Simulation summary

MgAl2Se4 [I-42m], Sb substituting for Se, 1 in 20 by DFT (LDA) -> total spin moment per cell 0.997 μB, maximum local spin moment 0.269 μB
rhombohedral ordered InAs0.2Sb0.8 [R-3m] by PET-OMAD-S (machine-learned potential) -> bulk modulus B_0 54 GPa
CoCuAl2 [Cmme] by WC -> formation energy from the elements -0.41 eV atom⁻¹
monoclinic Zr3Ga3Al(100) [C2/m], 9.7 Å thick film by DFT (LDA) -> DOS within ~0.2 eV of E_F 0.482 states/eV per atom
tetragonal BeCdSn2As4(100) [I-4], 11.6 Å thick film by DFT (r2SCAN) -> surface energy per unit area 0.78 J m⁻²
tetragonal FeAuZn(101) [P4/nmm], 11.3 Å thick film by r2SCAN+rVV10 (remark: doubtful: it includes the strain energy of another functional's geometry) -> surface energy per unit area 1.69 J m⁻²
Ni4Ga3Ge [R3], neutral Ge-on-Ni antisite (next to 6 Ga, 1 Ge and 6 Ni), 32-atom cell by r2SCAN+rVV10 -> DOS within ~0.4 eV of E_F 0.323 states/eV per atom
triclinic Sc6Ge2PS3 [P-1], S-site Cl (Cl_S) (site 2 of 2), site fraction 1/9 by HISS -> DOS within ~0.4 eV of E_F 0.201 states/eV per atom
hexagonal CaZnPb [P6_3mc] by DFT (LDA) (remark: doubtful: it includes the strain energy of another functional's geometry) -> formation energy from the elements -0.45 eV atom⁻¹
monoclinic La2Pd3Ge5 [C2/c], neutral Ge vacancy (V_Ge) (site 1 of 3), supercell of 40 atoms by DFT (r2SCAN) -> DOS within ~0.4 eV of E_F 0.344 states/eV per atom
tetragonal TaWMo5 [I4mm], neutral Mo-on-Ta antisite (Mo_Ta), 35-atom simulation cell, with respect to the elemental phases by SCAN+rVV10 (remark: doubtful: it includes the strain energy of another functional's geometry) -> ΔE_f 0.64 eV
tetragonal Ca2LaCu(110) [P4mm], 5.1 Å thick film by HISS+SOC -> DOS within ~0.2 eV of E_F 0.665 states/eV per atom